1. CsAlS2 (C2/c), anion: S: r2SCAN+rVV10 hydrolysis reaction energy ΔE for H2S generation -1.03 eV per H₂O